First-principles data

Within HSE06, intermetallic Ce3Pd3Bi4 [I-43d] is found to have an atomic volume of 26.1 Å^3/atom.